When the recoil ejection of Al from the surface of clean Al(111) (kick along the outward normal to the Al atom, which has 9 Al-Al bonds to the surface and is outermost, 0.83 nm² cell at 0 K) is calculated with r2SCAN molecular dynamics (remark: this method missed its lab check on differences between elements' cohesive energies; from the kinematics of one elastic head-on hit from behind, so not a sputtering threshold), the minimum He ion energy to give the threshold recoil is 9.79 eV, the minimum Ne ion energy to give the threshold recoil is 4.50 eV, the minimum Ar ion energy to give the threshold recoil is 4.58 eV, the minimum Kr ion energy to give the threshold recoil is 5.98 eV, the minimum Xe ion energy to give the threshold recoil is 7.79 eV and the minimum electron energy to give the threshold recoil is 51.6 keV. When the recoil ejection of H from the surface of α-quartz SiO2(10-10) with 7.6 vicinal silanols per nm² (kick along the outward normal to the H atom, which has 1 H-O bond to the surface and is outermost, 1.31 nm² cell at 0 K) is calculated with r2SCAN molecular dynamics (remark: not checked against measurements; from the kinematics of one elastic head-on hit from behind, so not a sputtering threshold), the minimum He ion energy to give the threshold recoil is 11.7 eV, the minimum Ne ion energy to give the threshold recoil is 41.3 eV, the minimum Ar ion energy to give the threshold recoil is 78.0 eV, the minimum Kr ion energy to give the threshold recoil is 160 eV, the minimum Xe ion energy to give the threshold recoil is 248 eV and the minimum electron energy to give the threshold recoil is 3.43 keV. When the recoil ejection of Br from the surface of initially bare monoclinic HfO2(-111), then modified (O replaced by 2 Br: 0.8 per nm²) (kick along the outward normal to the Br atom, which has 2 Br-Hf bonds to the surface and lies 0.20 Å below the highest atom, 1.31 nm² cell at 0 K) is calculated with r2SCAN molecular dynamics (remark: not checked against measurements; the fragment may still share charge with the slab where its flight was stopped; from the kinematics of one elastic head-on hit from behind, so not a sputtering threshold), the minimum He ion energy to give the threshold recoil is 32.3 eV, the minimum Ne ion energy to give the threshold recoil is 9.10 eV, the minimum Ar ion energy to give the threshold recoil is 6.60 eV, the minimum Kr ion energy to give the threshold recoil is 5.87 eV, the minimum Xe ion energy to give the threshold recoil is 6.23 eV and the minimum electron energy to give the threshold recoil is 181 keV. We ran r2SCAN molecular dynamics on the recoil ejection of Cl from the surface of initially bare Si(100), with buckled dimers (p(2×2)), then modified (added Cl: 5.1 per nm²) (kick along the outward normal to the Cl atom, which has 1 Cl-Si bond to the surface and is outermost, 1.18 nm² cell at 0 K) (remark: this method missed its lab check on differences between elements' cohesive energies; from the kinematics of one elastic head-on hit from behind, so not a sputtering threshold) and found that its minimum He ion energy to give the threshold recoil is 14.0 eV, its minimum Ne ion energy to give the threshold recoil is 5.52 eV, its minimum Ar ion energy to give the threshold recoil is 5.12 eV, its minimum Kr ion energy to give the threshold recoil is 6.10 eV, its minimum Xe ion energy to give the threshold recoil is 7.62 eV and its minimum electron energy to give the threshold recoil is 76.6 keV.